Computed values

clean Ru(0001), (cyclopentadienyl)tris(dimethylamido)hafnium adsorbed on a full inhibitor layer of N,N-dimethylaniline (bound by PhNMe2 → C8H10N* + ½ H2; 1.9 per nm²), 10 Pa gas pressure, 1.57 nm² cell by transition-state theory on r2SCAN+rVV10 (remark: not checked against measurements; with estimated vibrations) -> log10 of the equilibrium fractional coverage by the intact molecule at 250 °C, ignoring reactions -7.8
Ir(111)-(2×2) with 0.25 ML of O in fcc sites, Cl atom (in Cl3Si; bonded to Si; one of 2 alike) of reacted Si2Cl6 (split into Cl2Si (on Ir and O), Cl3OSi (with O from the slab, on Ir) and Cl (on Ir)), adsorbate coverage of 0.98 per nm² by r2SCAN ΔSCF on r2SCAN+rVV10 geometries (remark: its lab check passed, but had no case like this; other products may be lower; a charge-transfer final state, so the main line may lie higher) -> Fermi-referenced Cl 2p3/2 XPS binding energy calibrated to a single measured peak 200.02 eV
CH3OH* → CH2OH* + H* on Al/Co-terminated CoAl(110) by optB88-vdW//rev-vdW-DF2 (remark: not checked against measurements) -> ΔE of reaction with adsorbates at infinite separation -0.29 eV
C-doped GaAs (F-43m, 8.1×10²⁰ cm⁻³, 3.7% of Ga sites substituted), periodic charge-neutral doping, pristine r2SCAN lattice constants, SOC not included by LAK on r2SCAN geometries (remark: not checked against measurements) -> theoretical centre of gravity of the impurity band in the band gap above the top of the valence band 1.04 eV, theoretical E_bottom(in-gap impurity band) − E_V 0.17 eV, theoretical top of the impurity band in the band gap, measured from the valence band maximum 1.43 eV, in-gap impurity band (IB) occupancy 50 %, C-projected weight of the in-gap impurity band 20 %, degree of localisation of the in-gap impurity band on the atoms neighbouring C 34 %
the transition state of the gas-phase ligand exchange WF6 + SiH2Cl2 → WHF5 + SiHCl2F, singlet path by ωB97X-D3(BJ) -> magnitude of ν_imag 66 cm-1, length of the additional W-Si bond between the two reactants 3.02 Å, Mayer bond order of the additional W–Si bond between the two reactants 0.17, Hirshfeld group charge Q of the atoms originating from the first reactant -0.01 e
the reaction CH2CH* → CH2C* + H* on Al-terminated Al3Ta(110) by rev-vdW-DF2 (remark: not checked against measurements) -> ΔE of reaction with adsorbates at infinite separation 0.37 eV
Ni(CO)3 on (010)-oriented NiSi with a mixed Ni/Si terminating layer (crystal axes chosen so that b < a < c) by rev-vdW-DF2 -> net Bader charge of the adsorbate -0.89 e, work function change upon adsorption at one adsorbate per 1.16 nm² 0.40 eV, highest adsorbate normal-mode frequency (harmonic approximation) 2033 cm-1
beta-Ga2O3 [C2/m], Bi on Ga's site, charge +2, on the Ga site with 6 O at 1.94 to 2.07 Å, atom: Ga with 6 O at 1.90 to 2.16 Å, 3.2 Å from the defect by PBEsol ΔSCF on r2SCAN geometries (remark: such values missed their lab check, which had only other elements) -> Ga 2p BE shift referenced to the same crystallographic site in the pristine host 0.83 eV, ΔE_B(Ga 2p) relative to the perfect-crystal Ga site average 0.77 eV
gas-phase DI channel e⁻ + F3NO → 2e⁻ + NF3⁺ + O by ωB97M-V//ωB97X-D3(BJ) (remark: not checked against measurements) -> thermodynamic threshold (T = 0 K) 15.34 eV
In-Gd co-doped wurtzite AlN with 12.5% In and 12.5% Gd on the cation sites, stress-free, Al36In6Gd6N48 SQS supercell, one configuration, monodomain by LDA (remark: not checked against measurements) -> 33 component of the piezoelectric stress tensor e 1.69 C/m2, 31 component of the piezoelectric stress tensor e -0.70 C/m2, 15 component of the piezoelectric stress tensor e -0.45 C/m2, piezoelectric modulus e31,f of a laterally clamped film -1.39 C/m2
gas-phase reaction SiMe2 → SiMe + Me by CCSD(T)//PBE0-D3(BJ) -> bond dissociation energy at 298 K (as an enthalpy) 306.0 kJ mol⁻¹
HfOsP [No. 189], r2SCAN-relaxed structure by r2SCAN + spin-orbit coupling -> average Fermi velocity 3.52 ×10⁵ m/s
the aqueous cleavage of the Si-O bond of Si(OH)2F-OSi(OH)3 (a cluster model of SiO2) by H2SO4, 3 further explicit waters, etchant at 1 mol/L, its parts already together, associative path by B3LYP-D4/C-PCM (remark: this method missed its lab check) -> Gibbs free energy increase at 25 °C between the two points that define the ωB97M-V barrier 60.8 kJ mol⁻¹
Ba2Pd5Ge4 [Cmce], r2SCAN structure, axes c < a < b by HSE06 + Boltzmann transport with a constant mean free path (remark: the same calculation in r2SCAN missed its lab check; so anisotropic that a polycrystal's value can lie far from the mean) -> apparent carrier density 1/(e·abs(⟨R_H⟩)) at 295 K 2.37 ×10²² cm⁻³, Hall-effect mobility at 295 K per nm of carrier mean free path 0.914 cm2/V·s
In0.25Ga0.75N(10-10) surface without adsorbates, reaction NH3(g) → NH2* + H* (dissociative adsorption; NH2 goes to the Ga atom and H to the N atom) at two bonded surface atoms (bare Ga and bare N), A = 1.39 nm² per surface cell by r2SCAN+rVV10 (remark: one random arrangement of the alloy) -> zero-point vibrational energy (ZPVE) correction to the barrier height, measured from the adsorbed state -0.14 eV, ZPE(TS) − ZPE(separated reactants) -0.03 eV, ZPE correction to the adsorption energy of the unreacted adsorbed state 0.12 eV, change in zero-point energy from the separated reactants to the product 0.07 eV
wurtzite ZnO with Mg on 50% of the cation sites, with the dopants filling adjacent basal planes in turn, stress-free, Zn24Mg24O48 cell by HSE06 (remark: not checked against measurements) -> piezoelectric coupling coefficient k_t^2 14.7 %
the gas-phase dissociative electron attachment e⁻ + CpH → C5H5 (SMILES [C]1=CCC=C1) + H⁻, parent molecule: cyclopentadiene by B2GP-PLYP-D3(BJ)//ωB97X-D3(BJ) (remark: not checked against measurements) -> thermodynamic threshold (T = 0 K) 4.41 eV
copper [No. 225], free-standing wire, 0.61 nm across and running along [100],, periodic cell of 9 atoms, current parallel to the wire, at 300 K by r2SCAN (remark: not checked against measurements) -> ballistic conductance G_b with E_F shifted by -0.2 eV 3.34 G₀, ballistic conductance G_b with E_F shifted by -0.1 eV 4.82 G₀, ballistic conductance G_b with E_F shifted by +0.1 eV 5.98 G₀, ballistic conductance G_b with E_F shifted by +0.2 eV 6.01 G₀
V_O–F complex near the a-SiO2/a-InGaZnO4 interface, model 2, distance from interface 2 into the amorphous InGaZnO4: 2.1 Å by HSE06 (remark: one site in one model; a lower structure may be missing; not checked against measurements) -> energy change on passivation, atoms exchanged with F2 molecules, Fermi level at midgap of amorphous InGaZnO4 (negative if exothermic) -2.39 eV, DFT reaction energy of HF passivation with 1/2 H2 by-product, E_F at mid-gap in amorphous InGaZnO4 (negative values exothermic) 0.51 eV
rutile germanium(IV) oxide [No. 136], point defect Ga_Ge by r2SCAN with HSE06 band edges + a polaron self-interaction correction (remark: the host's gap may be too narrow; this method missed its lab check) -> trap level E_t − E_v (0/-) 0.66 eV, trap depth E_c − E_t (0/-) 3.10 eV
amorphous Ta2O5 surface with an OH density of 4.7 nm⁻², reaction O-H* + Hf(NMe2)4 → O-Hf(NMe2)3* + HNMe2 (Hf(NMe2)4 = tetrakis(dimethylamido)hafnium) at a full inhibitor layer of trimethoxy(propyl)silane (bound by Si(nPr)(OMe)3 + H* → SiC5H13O2* + CH4O; 1.6 per nm²), less one molecule per cell,, A = 1.27 nm² per cell by r2SCAN+rVV10 (remark: an unconfirmed saddle; one patch of a glass that a learned potential made; the slab has a lower form) -> TS bond length of the reacting H–N pair 1.83 Å, TS bond length of the reacting Hf–O pair 2.32 Å, TS bond length of the reacting O–H pair 1.00 Å, TS bond length of the reacting Hf–N pair 2.10 Å
amorphous multicomponent oxide with In, Ga and Zn cations in a mole ratio of 10:1:1, In atom (bonded to 6 O; to 7 O without the defect; 2.31 Å from the defect) at an O vacancy (charge +2; the missing O was bonded to 3 In and 1 Zn; nearest metals Zn at 2.1 Å, In at 2.2 Å, In at 2.3 Å, In at 2.3 Å and Ga at 3.4 Å) by r2SCAN (remark: not checked against measurements; a learned potential made the glass; without the cell's charged background, about 0.2 eV higher per unit of positive charge; with the core hole its sign may differ) -> initial-state chemical shift of the In 1s binding energy from its mean in the defect-free film -0.27 eV, initial-state In 1s core-level binding energy shift relative to the same atom in the defect-free structure -0.32 eV
Mo(N(CH3)2)3 adsorbed on Mo(321) by r2SCAN+rVV10//rev-vdW-DF2 (remark: the same calculation in rev-vdW-DF2 missed its lab check) -> formation energy ΔE_f with respect to solid molybdenum and gaseous CH4, NH3 and H2 2.93 eV
the gas-phase dissociation BMeBr2⁻ → BBr2 + CH3⁻ by ωB97M-V//ωB97X-D3(BJ) (remark: not checked against measurements) -> 0 K dissociation energy 4.79 eV
natively oxidised molybdenum (modelled by amorphous MoO3 with 4.1 OH per square nanometre) against amorphous SiO2 with 4.1 OH per square nanometre, initial uptake of HfCl4 after the inhibitor butanethiol (100 Pa; a layer with a one-molecule gap in each cell wherever it stays), 10 Pa precursor partial pressure by transition-state theory on optB88-vdW//r2SCAN+rVV10 (no better than guessing on published processes) (remark: r2SCAN+rVV10 missed its lab check on sticking probabilities; first steps on ideal surfaces, not a film's selectivity; one patch of a glass that a learned potential made; the slab has a lower form; this approach missed its lab check on selectivity) -> log10 of the uptake rate ratio, surface-oxidized Mo versus SiO2, 150 °C 0.0, log10 of the uptake rate ratio, surface-oxidized Mo versus SiO2, 250 °C 0.0, log10 of the uptake rate ratio, surface-oxidized Mo versus SiO2, 350 °C 0.0
[SnF4]2- (solvent: water), singlet seesaw complex by B3LYP-D4/C-PCM with no outer waters -> d_min(Sn–F) 2.103 Å, largest tin–fluorine bond distance 2.259 Å
self-trapped holes (a peroxide at charge +2) in amorphous In-Ga-Zn oxide (In:Ga:Zn = 1:3:6), on atoms within a few Å of an O site at the top of the valence band, originally bonded to Ga at 1.86 Å, Zn at 1.92 Å, In at 2.11 Å, Fermi level at the conduction band minimum, against the perfect film by r2SCAN (remark: a learned potential made the glass; not checked against measurements, and a related check on crystals missed; one site in one model; the holes would rather be in the valence band) -> formation energy of the defect in the +2 charge state 3.68 eV
hydroxylated m-ZrO2(-111) at a bridging OH coverage of 4.5 nm⁻², I atom (bonded to 2 Zr of the surface) of reacted SiH2I2 (split into SiH2 (on O and Zr), I (on Zr) and I (with no bond to the surface)), adsorbate coverage of 0.75 per nm² by r2SCAN on r2SCAN+rVV10 geometries (remark: other products may be lower) -> ground-state q_Bader(I) -0.63 e, Bader atomic charge q(I) in the core-hole final state, hole charge counted 0.06 e, gain in QTAIM electron population of the adsorbate due to the core hole (exaggerates the charge transfer) 0.26
amorphous Ga-Zn-O with Ga:Zn = 1:5, Zn atom (neighbours O at 1.81, 1.86 and 2.03 Å; nearest metal Zn at 2.76 Å; 4.17 Å from the defect) at an O vacancy (charge +1; the missing O was bonded to 4 Zn; nearest metals Zn at 1.8 Å, Zn at 1.9 Å, Zn at 2.0 Å, Zn at 2.4 Å and Zn at 3.1 Å) by r2SCAN (remark: a learned potential made the glass; this form is never the stable one in HSE06) -> s-orbital spin population in the atom's PAW sphere 0.005 electrons, p spin population ρ_p inside the atom's PAW sphere 0.002 electrons, n_d↑ − n_d↓ in the atom's PAW sphere 0.000 electrons
rock salt yttrium monosulphide [No. 225], r2SCAN-relaxed structure by r2SCAN + spin-orbit coupling + Boltzmann transport with a constant mean free path (remark: the same calculation in r2SCAN missed its lab check) -> normal Hall coefficient at 295 K (low field, negative for n-type conduction) -2.09 ×10⁻¹⁰ m³/C
Y,Ta co-doped antipolar orthorhombic Pbca ZrO2 with 3.12% Y and 3.12% Ta on the cation sites, zero external stress, random alloy modelled by one Zr30YTaO64 SQS by r2SCAN+rVV10 (remark: not checked against measurements) -> ΔE relative to the polar Pca2_1 phase -14.4 meV per formula unit
gallium mononitride, point defect As_Ga, spin state with total moment 0 μB for defect charge +2 and 1 μB for defect charge +1 by DD-r2SCAN + one-dimensional multiphonon theory with HSE06 coupling (remark: one charge is never the lowest (negative U); from an extrapolated curve; near or past the s-wave limit, so it only shows fast capture; such values missed their lab check badly, and real capture can be far faster) -> direct multiphonon electron capture cross-section at 300 K, charge state +2 5.1e-13 cm²